Computed values

LDA predicts that Mg2Pt5AsP [P4mm] (remark: doubtful: it includes the strain energy of another functional's geometry) has a mixing energy relative to Mg2Pt5P2 and Mg2Pt5As2 in the P4/mmm structure of 2.944 meV/atom.